DFT results

With r2SCAN+rVV10, we obtain for aluminum zirconium niobium oxide glass (Zr/(Al+Zr+Nb) = 0.32, Nb/(Al+Zr+Nb) = 0.07) (remark: a learned potential made the glass) a harmonic phonon specific heat at 500 K of 0.732 kJ/(kg K) and a harmonic phonon specific heat at 600 K of 0.765 kJ/(kg K).
With DFT-HSE06, we obtain for Pt on Zr's site in amorphous ZrO2 (mean over sites) (remark: this method failed its lab check; a learned potential made the glass) a transition level ε(+/0) measured from the VBM of 0.94 eV, a transition level ε(+/0) measured down from the CBM of 4.26 eV, a transition level ε(0/−) measured from the VBM of 2.66 eV, a transition level ε(0/−) measured down from the CBM of 2.55 eV, a transition level ε(−/2−) measured from the VBM of 2.49 eV and a transition level ε(−/2−) measured down from the CBM of 2.72 eV.
Calculations on Ge–Si–Te glass (24 at.% Ge, 10 at.% Si and 66 at.% Te) with DFT-HSE06 (remark: a learned potential made the glass) yield a calculated energy gap excluding band tails of 1.375 eV.
Calculations on amorphous Hf77La18Si5 oxide with r2SCAN+rVV10 (remark: a learned potential made the glass) yield an ion-clamped dielectric constant of 4.26 and an ε(0) of 20.4.